{"compound": "WIrO4", "space_group": "Cmmm", "method": "GGA-PBEsol", "density of states within about 0.4 eV of the Fermi level [states/eV per atom]": 0.301}
{"compound": "WTaSSe3", "space_group": "P3m1, no. 156", "system": "V_Ta^0 defect, 24-atom cell", "method": "r²SCAN+D3(BJ)", "density of states within about 0.4 eV of the Fermi level [states/eV per atom]": 0.224}
{"compound": "TiZr3HfN5", "space_group": "R3m, no. 160", "system": "V_N^0 defect (site 2 of 5), 40-atom cell", "method": "r²SCAN+SOC", "density of states within about 0.4 eV of the Fermi level [states/eV per atom]": 0.328}
{"compound": "Mn5Si3-type Y5Si3", "system": "In_Si defect, 1 in 12", "method": "optB88-vdW", "density of states within about 0.4 eV of the Fermi level [states/eV per atom]": 0.693}
{"compound": "C15 Fe2Zr", "method": "GGA-PBEsol", "density of states within about 0.4 eV of the Fermi level [states/eV per atom]": 0.894, "spin polarisation near the Fermi level [%]": -13.44, "largest spin moment on one atom [μB]": 1.832, "experiment": "ordered moment 1.56 μB (MgCu2 type, for Fe)"}
{"compound": "MnP-type nickel germanide", "system": "(010) surface, 7.0 Å film", "method": "revPBE", "density of states within about 0.4 eV of the Fermi level [states/eV per atom]": 0.549}
{"compound": "C54 TiSi2", "space_group": "Fddd", "system": "Al substituting for Si, under +1% of biaxial strain in the (001) plane, 1 in 24", "method": "GGA-PBE", "density of states within about 0.4 eV of the Fermi level [states/eV per atom]": 0.398}
{"compound": "In2CO", "space_group": "R3m, no. 160", "system": "P_O defect, 1 in 7", "method": "r²SCAN", "density of states within about 0.4 eV of the Fermi level [states/eV per atom]": 0.154}
{"compound": "MoVSe4", "space_group": "P-6m2", "system": "Cr substituting for Mo, 1 in 4", "method": "DFT-LDA", "density of states within about 0.4 eV of the Fermi level [states/eV per atom]": 0.349, "spin polarisation near the Fermi level [%]": -14.63, "net spin moment of the cell [μB]": 3.047, "largest spin moment on one atom [μB]": 0.908}
{"compound": "TiHfN2", "space_group": "P4/mmm, no. 123", "method": "WC", "density of states within about 0.4 eV of the Fermi level [states/eV per atom]": 0.389}
{"compound": "CdZnO2", "space_group": "P4/mmm, no. 123", "method": "PBE+D3(BJ)", "remark": "doubtful", "density of states within about 0.4 eV of the Fermi level [states/eV per atom]": 0.043}
{"compound": "Si3CGe2", "space_group": "P3m1, no. 156", "method": "RPBE", "density of states within about 0.4 eV of the Fermi level [states/eV per atom]": 0.130}
{"compound": "Ta3B2", "space_group": "P4/mbm, no. 127", "system": "C_i^0 defect, 30-atom cell", "method": "GGA-PBE", "density of states within about 0.4 eV of the Fermi level [states/eV per atom]": 0.263}
{"compound": "Si5C3Ge2", "space_group": "Imm2, no. 44", "system": "Ga_Si defect (site 3 of 3), 10% Ga", "method": "GGA-PBEsol", "remark": "doubtful", "density of states within about 0.4 eV of the Fermi level [states/eV per atom]": 0.118}
{"compound": "Nb5TaZr2N5", "space_group": "Pmm2, no. 25", "system": "V_Zr^0 defect (5-fold site), 26-atom cell", "method": "r²SCAN+SOC", "density of states within about 0.4 eV of the Fermi level [states/eV per atom]": 0.516}
{"compound": "RhAl", "space_group": "R-3m", "method": "GGA-PBEsol", "remark": "doubtful", "density of states within about 0.4 eV of the Fermi level [states/eV per atom]": 0.299}
{"compound": "PbZnPd6", "space_group": "P4/mmm, no. 123", "system": "Al_Pb defect, 1 in 4", "method": "GGA-PBEsol", "density of states within about 0.4 eV of the Fermi level [states/eV per atom]": 0.793}
{"compound": "Ga4Ru3", "space_group": "P-1, no. 2", "system": "under -0.5% of biaxial strain in the (100) plane", "method": "GGA-PBEsol", "density of states within about 0.4 eV of the Fermi level [states/eV per atom]": 0.717}
{"compound": "Ti3NbSi2Ge2", "space_group": "Pmmm, no. 47", "system": "Sb_Si defect, 25% Sb", "method": "SCAN", "density of states within about 0.4 eV of the Fermi level [states/eV per atom]": 0.499}
{"compound": "eta2-CuAl", "system": "Ga_Al defect (next to 3 Al and 8 Cu), 20% Ga", "method": "r²SCAN", "density of states within about 0.4 eV of the Fermi level [states/eV per atom]": 0.201}
{"compound": "Si4C3Ge", "space_group": "Pm, no. 6", "system": "Ga_Si defect (next to 4 C), 1 in 16", "method": "PW91", "density of states within about 0.4 eV of the Fermi level [states/eV per atom]": 0.075}
{"compound": "W2VTa3N6", "space_group": "Pmm2, no. 25", "system": "O_N defect (next to 4 Ta and 2 W), 8.33% O", "method": "GGA-PBEsol", "density of states within about 0.4 eV of the Fermi level [states/eV per atom]": 0.399}
{"compound": "Sm-type lithium", "system": "Li_i^0 defect, 48-atom cell", "method": "GGA-PBEsol", "density of states within about 0.4 eV of the Fermi level [states/eV per atom]": 0.443}
{"compound": "Zr4HfSe10", "space_group": "R-3m, no. 166", "method": "r²SCAN", "density of states within about 0.4 eV of the Fermi level [states/eV per atom]": 0.272}